DFT results

When black phosphorus (P) is calculated with HSE06 + SOC, the undoped Seebeck coefficient (300 K) is -54 μV/K, the undoped Seebeck coefficient (600 K) is -43 μV/K and the undoped Seebeck coefficient (900 K) is -47 μV/K.